1. tetragonal Ag7Al [P4/mmm], neutral Ag vacancy defect (site 3 of 4), supercell of 32 atoms: LDA (VWN) (remark: doubtful) mean density of states in a window of roughly ±0.4 eV centred on EF 0.312 states/eV per atom
2. orthorhombic Hf4IrZn3 [Pmmm], neutral Zn-on-Hf antisite (next to 8 Zn), supercell of 32 atoms: r2SCAN+SOC mean density of states in a window of roughly ±0.4 eV centred on EF 0.478 states/eV per atom
3. (010)-oriented monoclinic FeSeS surface [P21/c], 11.0-Å-thick slab: r2SCAN+rVV10 VBM depth below vacuum 5.2 eV
4. orthorhombic lithium ozonide (LiO3) [Imm2], (010)-oriented surface, 5.0-Å-thick slab: DFT (PBEsol) E_surf 0.4 J/m2
5. orthorhombic ordered Si0.5Ge0.25Sn0.25 [Pmm2]: DFT (PBEsol) length of lattice vector a 4.022 Å, cell parameter along the b axis 4.083 Å, cell length c 11.62 Å
6. MgHg2Zn2Te5 [I-4m2], (100) surface, 4.5 Å film: DFT (r2SCAN) VBM depth below vacuum 5.3 eV
7. tetragonal NbRu5Si4 [P4/mmm]: OFR2 (remark: doubtful) mean density of states in a window of roughly ±0.2 eV centred on EF 0.362 states/eV per atom
8. triclinic LiCN4H2O [P-1], 2D form, 1L: HSE06+D3 vertical height h between the lowest and highest atoms 6.929 Å, length of lattice vector a 3.390 Å, cell parameter along the b axis 7.253 Å